Computed values

compound & space group & case & method & remark & result \\
\hline
La3BeAlS7 & P63 & F on S's site, site 6c at 0.11 0.59 0.28 & r²SCAN with HSE06 band edges & further charges may be stable & number of unpaired electrons per defect of charge +1 0.00; number of unpaired electrons per defect of charge 0 1 \\
2H-WSe2 & P63/mmc & missing selenium atom (v(Se)) & r²SCAN+rVV10 with HSE06 band edges & - & number of unpaired electrons per defect of charge 0 0.00; number of unpaired electrons per defect of charge -1 1 \\
RbTmO2 & R-3m & missing rubidium atom (v(Rb)) & r²SCAN with HSE06 band edges & further charges may be stable & number of unpaired electrons per defect of charge 0 1; number of unpaired electrons per defect of charge -1 0.00 \\
Sr6Y2Al4O15 & C2 & magnesium substitutional on yttrium (Mg(Y)) & r²SCAN with HSE06 band edges & - & number of unpaired electrons per defect of charge +1 0.00; number of unpaired electrons per defect of charge 0 1; number of unpaired electrons per defect of charge -1 0.00 \\
InN & F-43m & nitrogen self-interstitial (N(i)) & r²SCAN with HSE06 band edges & further charges may be stable & number of unpaired electrons per defect of charge +2 1; number of unpaired electrons per defect of charge +1 2 \\
Janus SnSeS & P3m1 & F on S's site & r²SCAN+rVV10 with HSE06 band edges & further charges may be stable & number of unpaired electrons per defect of charge +1 0.00; number of unpaired electrons per defect of charge 0 1 \\
CsSbH2Cl8 & P-1 & strontium substitutional on cesium (Sr(Cs)) & r²SCAN+rVV10 with HSE06 band edges & - & number of unpaired electrons per defect of charge +1 0.00; number of unpaired electrons per defect of charge 0 1; number of unpaired electrons per defect of charge -1 0.00 \\
AlSb & F-43m & silicon substitutional on aluminum (Si(Al)) & r²SCAN+rVV10 with HSE06 band edges & - & number of unpaired electrons per defect of charge +1 0.00; number of unpaired electrons per defect of charge 0 1; number of unpaired electrons per defect of charge -1 0.00 \\
Cu6TaNbSe8 & F-43m & copper-on-niobium antisite defect (Cu(Nb)) & r²SCAN with HSE06 band edges & - & number of unpaired electrons per defect of charge +1 1; number of unpaired electrons per defect of charge -1 3; number of unpaired electrons per defect of charge -2 2 \\
fibrous red phosphorus (P) & - & substitutional oxygen dopant (O(P)), 2i site at (0.04, 0.1, 0.35) & r²SCAN+rVV10 with HSE06 band edges & - & number of unpaired electrons per defect of charge +1 0.00; number of unpaired electrons per defect of charge 0 1; number of unpaired electrons per defect of charge -1 0.00 \\
chalcopyrite AgAlS2 & I-42d & sulfur-on-aluminum antisite defect (S(Al)) & r²SCAN with HSE06 band edges & - & number of unpaired electrons per defect of charge +1 0.00; number of unpaired electrons per defect of charge 0 1; number of unpaired electrons per defect of charge -1 0.00; number of unpaired electrons per defect of charge -2 1; number of unpaired electrons per defect of charge -3 0.00 \\
lakargiite (CaZrO3) & - & nitrogen substitutional on oxygen (N(O)), 8d: 0.2, 0.56, 0.7 & r²SCAN with HSE06 band edges & - & number of unpaired electrons per defect of charge +3 0.00; number of unpaired electrons per defect of charge +2 1; number of unpaired electrons per defect of charge +1 0.00; number of unpaired electrons per defect of charge 0 1; number of unpaired electrons per defect of charge -1 0.00 \\
Sr2ZnSi2O7 & P-421m & nitrogen substitutional on oxygen (N(O)), on the 2c site with fractional coordinates (0, 0.5, 0.84) & r²SCAN with HSE06 band edges & further charges may be stable & number of unpaired electrons per defect of charge 0 1; number of unpaired electrons per defect of charge -1 0.00 \\
ordered GeSe0.5S0.5 & Pmc21 & nitrogen substitutional on sulfur (N(S)) & r²SCAN+rVV10 with HSE06 band edges & further charges may be stable & number of unpaired electrons per defect of charge 0 1; number of unpaired electrons per defect of charge -1 0.00 \\
γ-WO3 & - & niobium substitutional on tungsten (Nb(W)), 4e site (0.47, 0.53, 0.72) & r²SCAN with HSE06 band edges & - & number of unpaired electrons per defect of charge +2 1; number of unpaired electrons per defect of charge +1 0.00; number of unpaired electrons per defect of charge -1 0.00 \\
antifluorite K2PtCl6 & Fm-3m & potassium self-interstitial (K(i)) & r²SCAN+rVV10 with HSE06 band edges & further charges may be stable & number of unpaired electrons per defect of charge +1 0.00; number of unpaired electrons per defect of charge 0 1 \\
BeCN2 & I-42d & interstitial copper (Cu(i)) & r²SCAN with HSE06 band edges & - & number of unpaired electrons per defect of charge +2 1; number of unpaired electrons per defect of charge +1 0.00; number of unpaired electrons per defect of charge -1 0.00; number of unpaired electrons per defect of charge -2 1; number of unpaired electrons per defect of charge -3 0.00 \\
Be2GeSiP4 & I-4 & O on P's site & r²SCAN with HSE06 band edges & - & number of unpaired electrons per defect of charge +1 0.00; number of unpaired electrons per defect of charge 0 1; number of unpaired electrons per defect of charge -1 0.00 \\
Cs3ZnH5 & I4/mcm & copper substitutional on zinc (Cu(Zn)) & r²SCAN with HSE06 band edges & - & number of unpaired electrons per defect of charge +1 0.00; number of unpaired electrons per defect of charge 0 1; number of unpaired electrons per defect of charge -1 0.00 \\
InGaAs2 & I-42d & As on In's site & r²SCAN+rVV10 with HSE06 band edges & - & number of unpaired electrons per defect of charge +2 0.00; number of unpaired electrons per defect of charge +1 1; number of unpaired electrons per defect of charge 0 0.00 \\
MgZnSeS & R3m & lithium substitutional on zinc (Li(Zn)) & r²SCAN with HSE06 band edges & further charges may be stable & number of unpaired electrons per defect of charge 0 1; number of unpaired electrons per defect of charge -1 0.00 \\
BaSrMgSi2O7 & P21 & O vacancy, site 2a at 0.24 0.69 0.13 & r²SCAN with HSE06 band edges & further charges may be stable & number of unpaired electrons per defect of charge +2 0.00; number of unpaired electrons per defect of charge +1 1; number of unpaired electrons per defect of charge 0 0.00 \\
orthorhombic SrSnO3 & Pnma & Sr on Sn's site & r²SCAN with HSE06 band edges & further charges may be stable & number of unpaired electrons per defect of charge 0 0.00; number of unpaired electrons per defect of charge -1 1; number of unpaired electrons per defect of charge -2 0.00 \\
Sr2Al2O5 & Ima2 & N on O's site, site 8c at 0.14 0.05 0.49 & r²SCAN with HSE06 band edges & - & number of unpaired electrons per defect of charge +1 2; number of unpaired electrons per defect of charge 0 1; number of unpaired electrons per defect of charge -1 0.00 \\
FeSi4As4 & P1 & missing silicon atom (v(Si)), position 1a, x/a = 0.24, y/b = 0.35, z/c = 0.44 & r²SCAN with HSE06 band edges & further charges may be stable & number of unpaired electrons per defect of charge +1 1; number of unpaired electrons per defect of charge -1 1; number of unpaired electrons per defect of charge -3 1 \\
Ca3WO6 & P21/c & W on Ca's site, site 2a at 0 0 0 & r²SCAN with HSE06 band edges & - & number of unpaired electrons per defect of charge -2 0.00 \\
Ba3NF3 & P21/m & missing barium atom (v(Ba)), 2e site (0.22, 0.25, 0.92) & r²SCAN with HSE06 band edges & further charges may be stable & number of unpaired electrons per defect of charge -1 1; number of unpaired electrons per defect of charge -2 0.00 \\
Ba5SrO6 & C2/m & nickel substitutional on strontium (Ni(Sr)) & r²SCAN with HSE06 band edges & - & number of unpaired electrons per defect of charge +2 2; number of unpaired electrons per defect of charge +1 3; number of unpaired electrons per defect of charge 0 2; number of unpaired electrons per defect of charge -1 1; number of unpaired electrons per defect of charge -2 0.00 \\
Li2CN2 & I4/mmm & N vacancy & r²SCAN with HSE06 band edges & - & number of unpaired electrons per defect of charge +1 0.00; number of unpaired electrons per defect of charge 0 1; number of unpaired electrons per defect of charge -1 2 \\
ordered Cd0.75Zn0.25Se & P-43m & nitrogen substitutional on selenium (N(Se)) & r²SCAN+rVV10 with HSE06 band edges & further charges may be stable & number of unpaired electrons per defect of charge 0 1; number of unpaired electrons per defect of charge -1 0.00 \\
ICl3 & P21/c & sulfur substitutional on chlorine (S(Cl)), 4e site (0.29, 0.08, 0.32) & r²SCAN+rVV10 with HSE06 band edges & - & number of unpaired electrons per defect of charge +1 0.00; number of unpaired electrons per defect of charge 0 1; number of unpaired electrons per defect of charge -1 0.00 \\
hexagonal Ga2S3 & - & nitrogen substitutional on sulfur (N(S)), position 6a, x/a = 0.0, y/b = 0.35, z/c = 0.87 & r²SCAN with HSE06 band edges & further charges may be stable & number of unpaired electrons per defect of charge 0 1; number of unpaired electrons per defect of charge -1 0.00 \\